formula & symmetry & case & functional & remark & DOS within ~0.2 eV of E_F [states/eV per atom] \\
\hline
TaVWSi6 & I4mm & (110) surface, 6.8 Å film & BLYP & - & 0.817 \\
trigonal Al2Cu & P-3m1 & (11-20) facet, 4.3 Å film & r2SCAN & doubtful & 0.324 \\
hafnium digermanide & - & slab model of the (001) surface, about 9 Å thick, with Zr for the outermost Hf & LDA & - & 0.364 \\
trigonal MnCo2 & P-3m1 & (0001) facet, 17.6 Å film & LDA & doubtful & 1.565 \\